Simulation summary

HfCu3O4 (P2/m) (at 1.5 GPa) was studied in SCAN, where its magnetic moment per atom equals 0.13 μB per atom. Within HSE06, monoclinic V3Al3N8 (Pm) (remark: doubtful: the step to a band edge, which was taken from another method's bands, may not hold here) is found to have a calculated E_g of 1.11 eV. Within MACE-MPA-0 (machine-learned potential), TaRu2Co (P4/mmm) is found to have an atomic volume of 14.0 A^3/atom. orthorhombic InSc2YN4 (Pmm2) (biaxial ε_∥ = +2%, (001) plane) was studied in r2SCAN, where its atomic volume equals 13.0 A^3/atom. orthorhombic Ta3NaO8 (Pmmn) was studied in SCAN (remark: doubtful: it includes the strain energy of another functional's geometry), where its E_f equals -2.99 eV atom⁻¹. Within PBEsol, monoclinic Ge2SiN4 (P2_1/m) ([100] axis strained uniaxially by +2%) is found to have an atomic volume of 12.0 A^3/atom. Within PBE, a sheet of CdSn5O6 (on the lattice of MgSn5O6) (remark: doubtful) is found to have an IP of 4.55 eV. tetragonal VSnCa2O6 (P4/mmm) was studied in PBEsol, where its D_calc equals 4.832 g/cm³, its average nearest-neighbour interatomic distance equals 2.063 Å, its length of lattice vector a equals 3.899 Å, its cell length c equals 7.816 Å and its mean Sn-site bond distance (CN = 6) equals 1.982 Å. Hf2CSi (Pmm2) was studied in LDA, where its calculated E_g equals 0.00 eV. Within PBEsol, orthorhombic Zr2PbBaO6 (Amm2) (biaxial ε_∥ = -2%, (100) plane) (remark: doubtful) is found to have a harmonic mean of the directional hole effective masses of 1.400 m_e. cubic AlCuRu (F-43m) was studied in r2SCAN, where its E_f equals 0.19 eV atom⁻¹. Within r2SCAN, orthorhombic Rh2Bi2Mn2O9 (Pbam) is found to have a largest atomic spin magnetic moment of 4.080 μ_B.